DFT results

## CHC* → CH* + C* on Pt(111)
rev-vdW-DF2 results
remark: this method missed its lab check
activation energy from the adsorbed reactant: 0.67 eV

## decomposition Ni(CH2CHCH2)2* → Ni(CH2CHCH2)(CH2CHCH)* + H* over Ni-terminated δ-Ni2Si(100), indexed with b < a < c
rev-vdW-DF2 results
remark: this method missed its lab check
activation energy from the adsorbed reactant: 0.57 eV
ETS − E(gas-phase reactant): -2.29 eV

## the reaction HCHO* → CH2* + O* on Ir(211)
r2SCAN+rVV10//rev-vdW-DF2 results
remark: the same calculation in rev-vdW-DF2 missed its lab check
activation energy from the adsorbed reactant: 1.05 eV
ETS − E(gas-phase reactant): -1.00 eV

## the reaction BHCl2* → BCl2* + H* on Ni(111)
RPBE//rev-vdW-DF2 results
activation energy from the adsorbed reactant: 0.20 eV
ETS − E(gas-phase reactant): -0.24 eV

## SiI2N(C(CH3)(NCH3))(CH3)* → Me-amd* + SiI2* on the Ni/Si-terminated NiSi(111) surface, Me-amd: N,N'-dimethylacetamidinate
optB88-vdW//rev-vdW-DF2 results
remark: the same calculation in rev-vdW-DF2 missed its lab check; only an estimate, as no saddle converged
activation energy from the adsorbed reactant: 0.46 eV

## reaction Ta((CH3)3CN)(N(CH3)2)(NH3)* → Ta((CH3)3CN)(HN(CH3)2)(NH2)* on N-terminated ε-TaN(10-11)
r2SCAN+rVV10//rev-vdW-DF2 results
remark: the same calculation in rev-vdW-DF2 missed its lab check
activation energy from the adsorbed reactant: 1.58 eV

## reaction MoH2Cp2* → MoH2(Cp)* + (Cp)* on Mo(110) precovered with 1.1 (Cp) per nm², surface cell area 1.75 nm²
r2SCAN+rVV10//rev-vdW-DF2 results
remark: the same calculation in rev-vdW-DF2 missed its lab check on clean surfaces' barriers; it may split as it lands; the barrier may be far too high, as the path may not begin at the reactant's lowest pose
activation energy from the adsorbed reactant: 0.46 eV

## CH3CHCH2* dissociation to CH3CHCH* + H* at the (0001) surface of ruthenium
optB88-vdW//rev-vdW-DF2 results
remark: the same calculation in rev-vdW-DF2 missed its lab check
activation energy from the adsorbed reactant: 0.29 eV
ETS − E(gas-phase reactant): -1.03 eV

## reaction CHNC* → CH* + CN* on Si-terminated IrSi(011) (axes b < a < c)
RPBE//rev-vdW-DF2 results
activation energy from the adsorbed reactant: 1.15 eV

## bond cleavage in SiHN(CH3)2* yielding N(CH3)2* and SiH* on a hexagonal MoSi2(10-11) surface terminated by Si atoms
rev-vdW-DF2 results
remark: this method missed its lab check
activation energy from the adsorbed reactant: 0.53 eV

## the reaction CNH* → CN* + H* on Al/Co-terminated CoAl(110)
rev-vdW-DF2 results
remark: this method missed its lab check
activation energy from the adsorbed reactant: 0.62 eV

## bond-breaking step that turns adsorbed CH2OH into adsorbed CHOH plus hydrogen adatom on Si/Ti-terminated Ti5Si3(0001)
r2SCAN+rVV10//rev-vdW-DF2 results
remark: the same calculation in rev-vdW-DF2 missed its lab check; run without spin, with rev-vdW-DF2's change with spin added; the program warned about an electronic state; the barrier may be too low, as DFT didn't follow the whole path
activation energy from the adsorbed reactant: 1.11 eV